First-principles data

With r2SCAN+rVV10, we obtain for the band of the O-H stretch of hydrogen-bonded OH bonded to Al and Si (one mode per cell) at the reacting site after the step O-SiMe3* + AlMe3 → O-AlMe2* + SiMe4 (earlier: SiMe3(NMe2) binds at O-H and loses NMe2 as HNMe2) on hydroxylated α-cristobalite SiO2(101) (single silanols, 4.9 OH/nm²) (1.6 nm² cell) (remark: the product may have lower forms) an avg. bond length (stretching bonds) of 0.978 Å, a bond-projected interatomic force constant in Cartesian coordinates of 42.8 eV/Å² and a dHB(H···O) of 2.15 Å.